Calculated properties

Calculations on Pm-3m TaIr3(100) on Ima2 Ba2In2O5(100) with r2SCAN+rVV10 (remark: this method failed a lab check: work of separation) yield a W_sep of 2.11 J m⁻².